1. OH-terminated amorphous SiO$_2$ (4.1 OH nm⁻²), N atom (in a molecule with no bond to the surface; bonded to 2 C and Mo; one of 4 alike) of intact adsorbed Mo(NMe2)4, surface concentration Γ = 0.69 nm⁻²: HSE06 ΔSCF on r2SCAN+rVV10 geometries (remark: its lab check passed, but had no case like this; one small patch, and a learned potential made the glass; the surface is metastable, as it has a lower form; at best metastable, as a reacted form is lower) core-level N 1s binding energy (from the vacuum level of the adsorbate-free surface, calibrated to one measured line) 403.69 eV
2. bare a-InGaZnO$_4$ surface, N atom (in C2H6N; bonded to 2 C, and to Ga of the surface) of reacted ZrCp(NMe2)3 (split into C9H17N2Zr (on O and Zn) and C2H6N (on Ga)), surface concentration Γ = 0.86 nm⁻²: HSE06 ΔSCF on r2SCAN+rVV10 geometries (remark: its lab check passed, but had no case like this; one small patch, and a learned potential made the glass; other products may be lower) core-level N 1s binding energy (from the vacuum level of the adsorbate-free surface, calibrated to one measured line) 403.89 eV
3. β-Si3N4(0001) with 6.0 NH2 and 6.0 NH per nm², surface N atom (bonded to 2 H and Si, and to Hf of the adsorbate; donating 2 H bonds to N; level with the adsorbate-free surface's top heavy atom) beside intact adsorbed HfI4, coverage 0.67 per nm²: PBEsol ΔSCF on r2SCAN+rVV10 geometries (remark: its lab check passed, but had no case like this) core-level N 1s binding energy (from the vacuum level of the adsorbate-free surface, calibrated to one measured line) 402.87 eV, core-level N 1s binding-energy shift (relative to the substrate's own line) 2.32 eV
4. clean TiN(100) surface, N atom (bonded to 2 C and Si, and to Ti of the surface) of intact adsorbed trimethyl(pyrrolidino)silane, surface concentration Γ = 0.86 nm⁻²: RPBE ΔSCF on r2SCAN+rVV10 geometries (remark: its lab check passed, but had no case like this; the hole is probably overscreened in this small cell) core-level N 1s binding energy (from the Fermi level, calibrated to one measured line) 400.20 eV, core-level N 1s binding-energy shift (relative to the substrate's own line) 2.98 eV
5. Ru(0001) with a quarter monolayer of atomic oxygen adsorbed at hcp hollows in a (2×2) arrangement, N atom (in C3H9AlN; bonded to 3 C and Al) of reacted AlH3(NMe3) (split into C3H11AlN (on O and Ru) and H (on Ru)), surface concentration Γ = 0.99 nm⁻²: r2SCAN ΔSCF on r2SCAN+rVV10 geometries (remark: its lab check passed, but had no case like this; other products may be lower; the hole is probably overscreened in this small cell) core-level N 1s binding energy (from the Fermi level, calibrated to one measured line) 401.66 eV
6. nitrided SiO2 on Si(001), N atom (bonded to 3 Si at 1.71 to 1.83 Å; 3.4 Å from the defect's centre; 0.4 Å into the amorphous SiO2 from the interface) at a Si dangling bond (backed by three Si) (charge -1; 1.0 Å into the Si from the interface) in a stack: r2SCAN ΔSCF on HSE06 geometries (remark: atoms' shifts narrowly missed their lab check; one small model of the interface) core-level N 1s binding energy (from the valence band maximum of Si, calibrated to one measured line) 397.11 eV
7. amorphous HfO2 with 6.7 OH per nm², N atom (bonded to 2 C and Hf, and to Hf of the surface) of intact adsorbed HfCp(NMe2)3, coverage 0.84 per nm²: HSE06 ΔSCF on r2SCAN+rVV10 geometries (remark: its lab check passed, but had no case like this; one small patch, and a learned potential made the glass; at best metastable, as a reacted form is lower; a bond of the surface opens) core-level N 1s binding energy (from the vacuum level of the adsorbate-free surface, calibrated to one measured line) 402.86 eV
8. clean ZrN(100) surface: PBEsol ΔSCF on r2SCAN+rVV10 geometries (remark: its lab check passed, but had no case like this) core-level N 1s binding energy (interior line, in the bulk, from the Fermi level, calibrated to one measured line) 397.49 eV
9. gaseous tris(diethylamido)gallium (Ga(NEt2)3), N atom (bonded to 2 C and Ga; one of 3 alike), isolated-molecule calculation: RPBE ΔSCF on r2SCAN+rVV10 geometries (remark: its lab check passed, but lacked some of these elements) core-level N 1s binding energy (from the vacuum level, calibrated to one measured line) 403.04 eV, core-level N 1s binding-energy shift (relative to N bonded to 3 H in gaseous NH3) -2.48 eV
10. (001)-oriented monoclinic HfO$_2$ between (001)-oriented TaN electrodes, N atom (bonded to 5 Ta at 2.12 to 2.32 Å; in the electrode's outer plane) in a stack: r2SCAN ΔSCF (remark: atoms' shifts narrowly missed their lab check; one small model of the interface; the stack has a lower, rebuilt form) core-level N 1s binding energy (from the Fermi level, calibrated to one measured line) 397.76 eV, core-level N 1s binding-energy shift (relative to the mean line inside the electrode) 0.05 eV
11. clean Si-Co-Si trilayer-terminated CoSi$_2$(111), N atom (bonded to 2 C and Si, and to Si of the surface; one of 2 alike) of intact adsorbed SiH2(NEt2)2, surface concentration Γ = 0.91 nm⁻²: RPBE ΔSCF on r2SCAN+rVV10 geometries (remark: its lab check passed, but had no case like this; partly dissociated, with a bond stretched by over 18%; at best metastable, as a reacted form is lower) core-level N 1s binding energy (from the Fermi level, calibrated to one measured line) 398.48 eV
12. bare (111)-oriented copper surface, N atom (in C2H6N; bonded to 2 C, and to 2 Cu of the surface) of the adsorbed product of the step SiMe3* → SiMe2* + Me* (earlier: SiMe3(NMe2) dissociates at its bond to NMe2), surface concentration Γ = 1.14 nm⁻²: RPBE ΔSCF on r2SCAN+rVV10 geometries (remark: its lab check passed, but had no case like this; the product may have lower forms) core-level N 1s binding energy (from the Fermi level, calibrated to one measured line) 397.75 eV
13. bare W(110), N atom (bonded to 2 C and Si, and to W of the surface) of intact adsorbed SiMe3(NMe2), coverage 0.88 per nm²: PBEsol ΔSCF on r2SCAN+rVV10 geometries (remark: its lab check passed, but had no case like this) core-level N 1s binding energy (from the Fermi level, calibrated to one measured line) 399.72 eV
14. bare (110)-oriented molybdenum surface, N atom (bonded to 3 F, and to Mo of the surface) of intact adsorbed NF3, surface concentration Γ = 0.89 nm⁻²: PBEsol ΔSCF on r2SCAN+rVV10 geometries (remark: its lab check passed, but had no case like this; at best metastable, as a reacted form is lower) core-level N 1s binding energy (from the Fermi level, calibrated to one measured line) 404.63 eV
15. hydroxylated wurtzite ZnO(0001), with 5.6 bridging OH per nm², N atom (in C6H18HfN3; bonded to 2 C and Hf) of the adsorbed product of the step O-H* + Hf(NMe2)4 → O-Hf(NMe2)3* + HNMe2, coverage 0.92 per nm²: HSE06 ΔSCF on r2SCAN+rVV10 geometries (remark: its lab check passed, but had no case like this; the slab has an unscreened polarization field; the slab's own field lowers the top's lines by roughly 0.2 eV against the substrate's; the product may have lower forms) core-level N 1s binding energy (from the vacuum level of the adsorbate-free surface, calibrated to one measured line) 401.09 eV
16. bare RuAl(110), N atom (bonded to 2 Ru and Al of the surface) of reacted NO (split into N (on Al and Ru) and O (on Al and Ru)), coverage 1.00 per nm²: r2SCAN ΔSCF on r2SCAN+rVV10 geometries (remark: its lab check passed, but had no case like this; other products may be lower) core-level N 1s binding energy (from the Fermi level, calibrated to one measured line) 396.87 eV